{"compound": "rhombohedral Cu₃TaSe₃S", "space_group": "R3m", "method": "r²SCAN", "bulk modulus K [GPa]": 39}
{"compound": "rhombohedral Ga₆As", "space_group": "R3̄m", "method": "r²SCAN", "bulk modulus K [GPa]": 54}
{"compound": "orthorhombic SiP₂", "space_group": "Pbam", "method": "r2SCAN+rVV10", "bulk modulus K [GPa]": 26, "experiment": "SiP2 (phase not stated): bulk modulus 128.4 GPa (298 K)"}
{"compound": "L21 Au₂TiIn", "method": "r²SCAN", "bulk modulus K [GPa]": 132}